Computed values

N2 adsorbed on TiN(111), with a full layer of O in the places of the next N, and H on one O in three (coverage 1.08 per nm², intact) was studied in rev-vdW-DF2 (remark: not checked against measurements; an idealized termination), where its adsorption energy E_ads (negative = exothermic) equals -0.17 eV. NH3 adsorbed on α-quartz SiO2(10-10) with 7.6 vicinal silanols per nm² (0.76 intact molecules per nm²) was studied in CCSD(T)-corrected RPA+rSE//r²SCAN+rVV10 (remark: this method missed its lab check), where its adsorption energy E_ads (negative = exothermic) equals -0.66 eV.